| Compound | Space group | Method | Result |
|---|---|---|---|
| Sr3Pd3Cu2 | Cmcm | DFT (r2SCAN) | cell volume per atom 22.8 Å³/atom |
| half-Heusler ThRhSb | - | r2SCAN+rVV10 shifted to the HSE06 gap | long-wavelength refractive index 4.05; high-frequency dielectric constant 16.4; n(589 nm) 5.83; direct absorption onset at α = 1 μm⁻¹ 1.66 eV; calculated absorption onset relative to the band gap 0.47 eV; direct absorption onset at α = 10 μm⁻¹ 1.77 eV |
| BaMg10Al2 | Fmmm | DFT (r2SCAN) | size of the Al NMR quadrupolar coupling CQ 3.41 MHz; position of the highest-frequency peak in the aluminum NQR spectrum 0.990 MHz |
| PdRuCl6 | C2/m | hybrid DFT (HSE06) | calculated band gap 1.85 eV |